First-principles data

compound, method, remark, lattice component of the thermal conductivity at room temperature [W/m·K]
amorphous Mn35Co31B20P14, r2SCAN meta-GGA, a learned potential made the glass; this method failed its lab check, 0.75
"a-Fe–Mo–P (69 at.% Fe, 7 at.% Mo and 24 at.% P)", r2SCAN meta-GGA, a learned potential made the glass; this method failed its lab check, 0.82
amorphous Co70Si13B12P5, r2SCAN meta-GGA, a learned potential made the glass; this method failed its lab check, 0.89
amorphous Fe78P13Nb9, r2SCAN meta-GGA, a learned potential made the glass; some cells are partly ordered; this method failed its lab check, 0.88
amorphous Co50Fe25Si25, r2SCAN meta-GGA, a learned potential made the glass; some cells are partly ordered; this method failed its lab check, 0.88
"a-Fe–Co–B (75 at.% Fe, 15 at.% Co and 10 at.% B)", r2SCAN meta-GGA, a learned potential made the glass; some cells are partly ordered; this method failed its lab check, 1
"a-Fe–Zr–C (74 at.% Fe, 17 at.% Zr and 9 at.% C)", r2SCAN meta-GGA, a learned potential made the glass; this method failed its lab check, 0.78
amorphous Co71P21Mo8, r2SCAN meta-GGA, a learned potential made the glass; this method failed its lab check, 0.82
a-GaFe (atomic ratio Ga:Fe = 75:25), r2SCAN meta-GGA, a learned potential made the glass; this method failed its lab check, 0.55
"a-Fe–W–B (73 at.% Fe, 5 at.% W and 22 at.% B)", r2SCAN meta-GGA, a learned potential made the glass; this method failed its lab check, 0.81
"a-Fe–Co–W–B (63 at.% Fe, 13 at.% Co, 10 at.% W and 14 at.% B)", r2SCAN meta-GGA, a learned potential made the glass; this method failed its lab check, 0.75
"a-Fe–Nb–Ta–Si (56 at.% Fe, 16 at.% Nb, 12 at.% Ta and 16 at.% Si)", r2SCAN meta-GGA, a learned potential made the glass; this method failed its lab check, 0.62